First-principles data

Ni2PtFe [Pmmm] | PBE | ΔHf -0.10 eV atom⁻¹
AlGaPSb [Pmm2] | PBE | ΔHf -0.27 eV atom⁻¹
Al2GaScSb4 [P4/mmm] | SevenNet-0 (machine-learned potential) | ΔHf -0.24 eV atom⁻¹
ReWS6 [P4/m] | PBEsol | ΔHf -0.24 eV atom⁻¹
ZrWAlC [P-3m1], P3m1 order with 17% unlike pairs | PBEsol | ΔHf -0.39 eV atom⁻¹
ReV2WS8 [P-6m2] | PBE+D3(BJ) | ΔHf -0.85 eV atom⁻¹
SiSn [P63/mmc] | PBE | ΔHf 0.40 eV atom⁻¹
WZrGe2 [Pmmn] | PBEsol | ΔHf -0.15 eV atom⁻¹
NbHfPb2O6 [P4/mmm] | r2SCAN | ΔHf -2.43 eV atom⁻¹
Pb2HfZrO6 [Pmm2] | SevenNet-0 (machine-learned potential) | ΔHf -2.53 eV atom⁻¹
BiSb3S6, 2D sheet | optB88-vdW | ΔHf -0.33 eV atom⁻¹
NbVCN [P3m1] | SCAN | ΔHf -0.85 eV atom⁻¹
Al2GaNP2 [P3m1] | PBE | ΔHf -0.45 eV atom⁻¹
MoTiN2 [Pmm2] | r2SCAN | ΔHf -1.26 eV atom⁻¹
Rh3Nb [Pm-3m] | r2SCAN | ΔHf -0.57 eV atom⁻¹
IrLaSi3 [I4mm] | PBE | ΔHf -0.80 eV atom⁻¹
In2Ga2SeTe3 [Pmm2] | PBEsol | ΔHf -0.28 eV atom⁻¹
Si2CN4 [Aea2] | MACE-MPA-0 (machine-learned potential) | ΔHf -0.73 eV atom⁻¹
Al2V3Ti3C4 [P3m1] | PET-OMat-S (machine-learned potential) | ΔHf -0.68 eV atom⁻¹
Sn2NiCu2Ag3 [Pm] | PET-OMat-S (machine-learned potential) | ΔHf 0.04 eV atom⁻¹
Mg2AsI [R3m] | r²SCAN+D3(BJ) | ΔHf -0.82 eV atom⁻¹
SnIn2Cu9 [P-3m1] | SCAN (remark: doubtful: it includes the strain energy of another functional's geometry) | ΔHf 0.03 eV atom⁻¹
LaHfNO2 [Pmma] | PBEsol (remark: doubtful: it includes the strain energy of another functional's geometry) | ΔHf -2.85 eV atom⁻¹
TaAlO4 [P-4m2] | LDA (remark: doubtful: it includes the strain energy of another functional's geometry) | ΔHf -3.11 eV atom⁻¹
Sn2AlCuO6 [Pmm2] | r2SCAN (remark: doubtful: it includes the strain energy of another functional's geometry) | ΔHf -1.60 eV atom⁻¹
Cu2AgCd [P4/mmm] | PBEsol | ΔHf 0.06 eV atom⁻¹
GaB3N2P2 [Imm2] | PET-OMat-S+D3(BJ) (machine-learned potential) | ΔHf -0.06 eV atom⁻¹
Ga3P2As [Cm], Cm order | MACE-MPA-0 (machine-learned potential) | ΔHf -0.41 eV atom⁻¹
CdLa2S4 [I-42d] | PBE | ΔHf -1.66 eV atom⁻¹
Sn2N [I41/amd] | MACE-MPA-0 (machine-learned potential) (remark: doubtful: it relaxed to a cell whose proportions differ from the given one's by over 8%) | ΔHf 0.43 eV atom⁻¹
Ga5CuSe8 [P-42m] | PBEsol | ΔHf -0.53 eV atom⁻¹
TiHfSe6, 2D sheet | MACE-MPA-0 (machine-learned potential) | ΔHf -0.92 eV atom⁻¹